First-principles data

With LC-ωPBE-D3(BJ)/SMD//B3LYP-D4, we obtain for the aqueous cleavage of the Si-Si bond of SiF-Si under the dimer of a nine-atom cage cut from Si(100) and capped with H (a cluster model of silicon) by HF (3 added explicit waters, c(etchant) = 1 mol/L, along the associative path) (remark: this method missed its lab check) a reactant-complex free energy at 25 °C, referenced to the free reactants of 31.6 kJ mol⁻¹, a Gibbs free energy of the first transition state (Si-F bond formation and H transfer) relative to the separated reactants at 25 °C of 57.7 kJ mol⁻¹, a G(adduct intermediate) − G(separated reactants) at 25 °C of 54.9 kJ mol⁻¹, a ΔG(TS2) vs. separated reactants (Si-Si breaks, H transfer, 25 °C) of 100.4 kJ mol⁻¹ and a Gibbs free energy change from the separated reactants to the product complex at 25 °C of -58.0 kJ mol⁻¹.
With PBE0-D3(BJ)/SMD//B3LYP-D4, we obtain for the aqueous cleavage of the Si-Cl bond of Si(SiH3)3-Cl (a cluster model of silicon after a halogen's etch) by water (3 further explicit waters, in pure water, associative path) (remark: this method missed its lab check) a reactant-complex free energy at 25 °C, referenced to the free reactants of 23.7 kJ mol⁻¹, a G(adduct intermediate) − G(separated reactants) at 25 °C of 25.1 kJ mol⁻¹, a ΔG_TS2 (Si-Cl breaking + H transfer, T = 25 °C, relative to the free reactants) of 27.9 kJ mol⁻¹ and a Gibbs free energy change from the separated reactants to the product complex at 25 °C of 4.4 kJ mol⁻¹.